r2SCAN+rVV10 predicts that the etch step (*O)ZrF3 + HCl(g) → *OH + ZrClF3(g) (HCl breaking the last Zr-O back bond; once the site has reacted with 2 HF; Zr in place of the reacting Si atom; the site also has a dative bond to *OH) on α-cristobalite SiO₂(101) surface with 4.9 single silanols/nm² (1.63 nm² slab model) has a post-reaction outward dipole of the simulation cell minus that of the pre-reaction surface (any gas-phase product excluded) of 0.45 e Å.
r2SCAN+rVV10 gives the reaction Si-H* + B(OEt)3 → Si-B(OEt)2* + EtOH (ligand exchange on a hydrogen-ended surface) on Si(100)-(2×1):H (one H per dimer atom) (lateral cell size 1.18 nm²) a change in outward dipole moment per cell from the initial surface to the transition state of 0.70 e Å, a Hirshfeld charge on the reacting Si atom in the transition state of -0.08 e, a Hirshfeld charge on the reacting H atom in the transition state of 0.11 e, a Hirshfeld charge on the reacting B atom in the transition state of 0.26 e, a Hirshfeld charge on the reacting O atom in the transition state of -0.07 e and a post-step minus pre-step surface dipole moment per cell (outward positive, any released gas excluded) of 0.35 e Å.
r2SCAN+rVV10 predicts that the reaction N-Si(SiCl3)(NH2)2* + NH3 → N-Si(NH2)3* + SiHCl3 (co-reactant's ligand exchange; following N-H* + Si2Cl6 → N-Si(SiCl3)Cl2* + HCl and then N-Si(SiCl3)Cl2* + NH3 → N-Si(SiCl3)Cl(NH2)* + HCl and then N-Si(SiCl3)Cl(NH2)* + NH3 → N-Si(SiCl3)(NH2)2* + HCl; the grafted Si is bonded to one NH of the surface; SiCl3 = trichlorosilyl) on β-Si₃N₄(0001) with NH₂ at 6.0 × 10¹⁴ cm⁻² and NH at 6.0 × 10¹⁴ cm⁻² (lateral cell size 1.50 nm²) has a post-step minus pre-step surface dipole moment per cell (outward positive, any released gas excluded) of 0.48 e Å.